Simulation summary

interstitial hydrogen close to the interface of SiO2 with the (001) face of silicon (model 2), 0.1 Å into Si from interface 2, 2 Si bonds at q = +1, 1 Si bonds at q = -1 by r²SCAN (remark: one site in one model; one charge is only metastable; the same calculation in HSE06 missed its lab check) => transition level above valence band of Si (0/-1) 0.93 eV